Computed values

Formula	Case	Method	Result
polar orthorhombic (Pca21) HfO2 with La on 6.25% of the cation sites and compensating vacancies on 1.56% of the O sites	Hf30La2O63 SQS supercell, one configuration, matched to the polar phase's (001) plane at +3% biaxial strain, own lowest-energy orientation	r²SCAN+rVV10	effective number of nearest neighbors of La 6.5; mean La bond length 2.408 Å; effective number of nearest neighbors of Hf 6.3; mean Hf bond length 2.132 Å; effective number of nearest neighbors of O 3.2; mean O bond length 2.139 Å
(La, V) co-doped monoclinic HfO2 (P21/c) with 9.38% La and 9.38% V on the cation sites	0 GPa, Hf26La3V3O64 quasirandom supercell, single configuration	r²SCAN+rVV10	effective number of nearest neighbors of La 6.4; mean La bond length 2.349 Å; effective number of nearest neighbors of Hf 6.4; mean Hf bond length 2.121 Å; effective number of nearest neighbors of V 4.4; mean V bond length 1.813 Å